formula, case, functional, remark, result
a Ge dangling bond (backed by three O) with added OH near the interface of GeO2 on Ge(001), 3.6 Å into the amorphous GeO2 from interface 2, r2SCAN, "one site in one model; a nearby site is lower; a lower state of another sort isn't counted; the site was built around H, so may be tight; a lower structure may be missing; not checked against measurements", "E_bind (>0 = bound) relative to free OH•, charge 0 before and after 4.33 eV; binding energy of OH (positive for bound) referenced to the free OH radical, EF at the valence-band maximum of Ge 4.33 eV; binding energy of OH relative to the free radical (positive = bound), Fermi energy at the Ge gap centre 4.33 eV; OH-radical binding energy, positive if bound, Fermi level at the conduction-band bottom of Ge 4.33 eV"
"near-interface Ga dangling bond (N3 backbonds) + OH, SiO2 on polar GaN", "at a depth of 0.7 Å in GaN, measured from interface 1 between its Ga face (0001) and SiO2", HSE06, "one site in one model; the site was built around H, so may be tight; a lower structure may be missing; the passivant also bonds to other atoms; its depth differs with its charge; not checked against measurements", "ΔEb (positive if bound) relative to a free OH radical for EF = E_VBM(GaN) 1.51 eV; E_bind (gas-phase OH radical reference, >0 = bound), EF at midgap of GaN 3.11 eV"
an N dangling bond (backed by three Ga) with added OH near the interface of Si3N4 on the polar faces of GaN, "1.0 Å into the GaN from interface 2, the N face, (000-1), of GaN against Si3N4", HISS, "one site in one model; the site was built around H, so may be tight; a lower structure may be missing; its depth differs with its charge; not checked against measurements", ΔEb (positive if bound) relative to a free OH radical for EF = E_VBM(GaN) 2.76 eV
SiO2 layer on Si(001) (model no. 3), "Si dangling bond (backed by three Si, a centre of the Pb family) with added OH near the interface, Si side of interface 1, d = 0.9 Å", HISS, "one site in one model; the site was built around H, so may be tight; a lower structure may be missing; the passivant also bonds to other atoms; its rebonding leaves an atom further out short of a bond; its depth differs with its charge; not checked against measurements", "E_bind (>0 = bound) relative to free OH•, charge +1 before and after 3.96 eV"
"threefold-coordinated Si (three Si neighbours) with added OH, close to the interface of Si2N2O on Si(001)", "Si side of interface 2, d = 1.0 Å", HSE06, "one site in one model; the site was built around H, so may be tight; a lower structure may be missing; its depth differs with its charge; not checked against measurements", "E_bind (>0 = bound) relative to free OH•, charge 0 before and after 4.22 eV; binding energy of OH (positive for bound) referenced to the free OH radical, EF at the valence-band maximum of Si 4.22 eV; binding energy of OH relative to the free radical (positive = bound), Fermi energy at the Si gap centre 4.22 eV; OH-radical binding energy, positive if bound, Fermi level at the conduction-band bottom of Si 4.03 eV"